{"compound": "Br1 Te1 Y1", "space_group": "P4/nmm", "method": "MS2", "remark": "doubtful", "hole mass (harmonic mean over directions) [m_e]": 0.416}
{"compound": "Cs2 K1 La3 Se5 Te1", "space_group": "Cm", "method": "r²SCAN", "mean distance from Te to its 3 nearest neighbours [Å]": 3.257, "mean distance from Se to its 3 nearest neighbours [Å]": 3.045}
{"compound": "Cd1 Hg1 Mn2 S3 Se1", "space_group": "Pm", "method": "PBEsol+DMFT", "remark": "not the ground state", "largest lasting moment of a d shell in the paramagnet [μB]": 4.810, "largest instantaneous moment of a d shell [μB]": 4.830}
{"compound": "Sr2TiSnO6 (strontium titanium tin oxide)", "space_group": "I4/m", "method": "HSE06", "volume [Å³ per atom]": 12.5}